Calculated properties

Compound; System; Theory; Remark; Lower end of the Rh–Rh bond-length range [angstrom]; Longest Rh–Rh bond length [angstrom]; Rh(surface)-N(adsorbate) bond distance [angstrom]
bare Rh(111); "surface Rh atom (bonded to 9 Rh, and to N of the adsorbate; 0.3 Å above the adsorbate-free surface's top heavy atom; one of 4 alike) beside reacted Ta(NMe2)5 (split into C8H24N4Ta (on Rh) and C2H6N (on Rh)), coverage 1.01 per nm²"; r2SCAN+rVV10; other products may be lower; 2.67; 2.87; 2.18